TASK run on an O vacancy near the interface of amorphous SiO2 on amorphous InGaZnO4 (model 2), 1.7 Å into the amorphous SiO2 from interface 1 (remark: one site in one model; a metastable level in HSE06; a nearby site is lower; a lower state of another sort isn't counted; includes a wider rearrangement of the stack; the same calculation in HSE06 missed its lab check) finished: transition level above valence band of amorphous InGaZnO4 (+2/+1) = 2.12 eV